Q: What does DFT (r2SCAN) give for Ga2SiSnSr3 (Imm2)?
A: The lowest zone-centre optic mode frequency (negative when imaginary) is 58.70 1/cm.

Task: estimate the r²SCAN+D3(BJ) result for ordered Si0.5Ge0.5Cl2 (Pmn21) ((100) biaxial strain, ε = +2%).
Answer: lowest zone-centre optic mode frequency (negative when imaginary) 10.67 1/cm

Task: estimate the DFT (r2SCAN) result for BNi2 (I4/mcm) (ε = +2.4% along [001], all other strain components zero).
Answer: lowest zone-centre optic mode frequency (negative when imaginary) 133.5 1/cm

Task: estimate the HSE06+D3(BJ) result for C6H4ClNO2 (P1) (2 GPa).
Answer: lowest zone-centre optic mode frequency (negative when imaginary) 74.01 1/cm

Task: estimate the DFT (PBEsol) result for AgZn2Zr3 (P4/mmm).
Answer: lowest zone-centre optic mode frequency (negative when imaginary) 77.83 1/cm

Q: What does EAM (force field) give for AlPd2Pt2 (C2/m) (lattice fixed to that of Ni2Pt2Al)?
A: The lowest zone-centre optic mode frequency (negative when imaginary) is 112.6 1/cm.

Task: estimate the MACE-MPA-0 (machine-learned potential) result for B19 PtV (+0.8% strain applied along the [010] axis).
Answer: lowest zone-centre optic mode frequency (negative when imaginary) 75.66 1/cm

Task: estimate the MACE-MPA-0 (machine-learned potential) result for ordered In0.6Ga0.4P0.6Sb0.4 (R3m).
Answer: lowest zone-centre optic mode frequency (negative when imaginary) 22.49 1/cm

Task: estimate the DFT (r2SCAN) result for BaCaLa2O5 (Immm).
Answer: lowest zone-centre optic mode frequency (negative when imaginary) -146.5 1/cm, average high-frequency dielectric constant 4.176 and orientationally averaged refractive index in the long-wavelength limit 2.044

Q: What does PET-OMat-S (machine-learned potential) give for ordered CdS0.8Se0.2 (R3m) (2 GPa)?
A: The lowest zone-centre optic mode frequency (negative when imaginary) is 25.83 1/cm.

Q: What does DFT (r2SCAN) give for ordered Mg0.2Zn0.8Se (I-4)?
A: The lowest zone-centre optic mode frequency (negative when imaginary) is 76.26 1/cm, the average high-frequency dielectric constant is 5.881, the orientationally averaged refractive index in the long-wavelength limit is 2.425 and the Δn (ne − no) is -0.001.

Task: estimate the hybrid DFT (HSE06) result for Br6Na2PbSr (R3).
Answer: lowest zone-centre optic mode frequency (negative when imaginary) 45.42 1/cm

Q: What does DFT (PBEsol) give for InSiCN (P3m1)?
A: The lowest zone-centre optic mode frequency (negative when imaginary) is 156.3 1/cm, the average high-frequency dielectric constant is 7.335, the Tr(κL)/3 at 300 K is 117.8 W/mK, the lattice contribution to the thermal conductivity normal to the c axis at 300 K is 132.0 W/mK, the average κL at 300 K (isotopically pure) is 121.8 W/mK and the orientationally averaged refractive index in the long-wavelength limit is 2.708.

Q: What does WC give for CdKNaTe2 (I-4m2)?
A: The lowest zone-centre optic mode frequency (negative when imaginary) is 50.69 1/cm.

Task: estimate the N12 result for AlAs4GaMgSn (I-4) (2 GPa).
Answer: lowest zone-centre optic mode frequency (negative when imaginary) 70.90 1/cm

Task: estimate the DFT (PBEsol) result for zinc-blende InP (F-43m) (+0.8% uniaxial strain along [110]).
Answer: lowest zone-centre optic mode frequency (negative when imaginary) 294.2 1/cm, Tr(κL)/3 at 300 K 64.24 W/mK and average κL at 300 K (isotopically pure) 64.89 W/mK
As measured, unstrained InP (cubic, F-43m) has a thermal conductivity of 70 W/(m K).

Q: What does SevenNet-0 (machine-learned potential) give for Fe3Hf2Ru3Sn3Ti (Imm2) (lattice fixed to that of Hf2TiRu3Fe3Ge3)?
A: The lowest zone-centre optic mode frequency (negative when imaginary) is 50.52 1/cm.

Task: estimate the DFT-LDA result for trigonal BaSi2 ((10-10) biaxial strain, ε = +1.5%).
Answer: lowest zone-centre optic mode frequency (negative when imaginary) 139.5 1/cm

Task: estimate the hybrid DFT (HSE06) result for Hf5S6Ti (P-62m).
Answer: lowest zone-centre optic mode frequency (negative when imaginary) 133.0 1/cm

Task: estimate the DFT (PBEsol) result for AgAu3Mg2Y2 (I4mm).
Answer: lowest zone-centre optic mode frequency (negative when imaginary) 45.34 1/cm

Q: What does MACE-MPA-0 (machine-learned potential) give for B2N5Sc3 (R3m)?
A: The lowest zone-centre optic mode frequency (negative when imaginary) is -213.8 1/cm.

Task: estimate the hybrid DFT (HSE06) result for Al2AuCaGa (I4mm).
Answer: lowest zone-centre optic mode frequency (negative when imaginary) 99.35 1/cm

Task: estimate the DFT (PBEsol) result for BeCd2O3 (Imm2).
Answer: lowest zone-centre optic mode frequency (negative when imaginary) 64.50 1/cm

Task: estimate the PET-OMAD-S (machine-learned potential) result for ordered Mg0.25Cd0.5Zn0.25Se (P-42m).
Answer: lowest zone-centre optic mode frequency (negative when imaginary) 39.00 1/cm, Tr(κL)/3 at 300 K 5.494 W/mK, lattice contribution to the thermal conductivity normal to the c axis at 300 K 5.708 W/mK, lattice thermal conductivity κL along c at 300 K 5.064 W/mK and average κL at 300 K (isotopically pure) 5.614 W/mK

Task: estimate the DFT (r2SCAN) result for Cs2SnBrCl3I2 (Fmm2) (+3% biaxial strain in the (100) plane).
Answer: lowest zone-centre optic mode frequency (negative when imaginary) 11.89 1/cm, average high-frequency dielectric constant 3.250 and orientationally averaged refractive index in the long-wavelength limit 1.803

Task: estimate the SOGGA result for GaPtZr (P63/mmc).
Answer: lowest zone-centre optic mode frequency (negative when imaginary) 67.36 1/cm

Task: estimate the DFT (PBEsol) result for AlNbO4 (P21/c) (lattice fixed to that of ScNbO4).
Answer: lowest zone-centre optic mode frequency (negative when imaginary) -180.0 1/cm, average high-frequency dielectric constant 5.551 and orientationally averaged refractive index in the long-wavelength limit 2.356

Task: estimate the SevenNet-0 (machine-learned potential) result for FNTh (R-3m) ((0001) biaxial strain, ε = +1.5%).
Answer: lowest zone-centre optic mode frequency (negative when imaginary) 79.78 1/cm

Task: estimate the DFT (r2SCAN) result for AuCuRb2Te2 (P-6m2).
Answer: lowest zone-centre optic mode frequency (negative when imaginary) 28.17 1/cm

Q: What does SevenNet-0 (machine-learned potential) give for Ni2CuIn (Fm-3m)?
A: The lowest zone-centre optic mode frequency (negative when imaginary) is 138.1 1/cm.

Q: What does PET-MAD-S 1.6 (machine-learned potential) give for Hf3N (R-3c)?
A: The lowest zone-centre optic mode frequency (negative when imaginary) is 93.45 1/cm.

Q: What does MACE-MPA-0 (machine-learned potential) give for Cu5Sn2 (P4/mmm)?
A: The lowest zone-centre optic mode frequency (negative when imaginary) is 74.04 1/cm.